1. interstitial hydrogen near the interface between amorphous HfO2 and the underlying amorphous InGa3Zn2O8, amorphous InGa3Zn2O8 layer, 1.4 Å away from interface 1, bonded to 1 oxygen when the charge is +1, and to 1 indium and 1 zinc when it is -1: r2SCAN meta-GGA (remark: one site in one model; shallow levels aren't counted) stable charge state q for any E_F in the a-InGa3Zn2O8 gap 1 e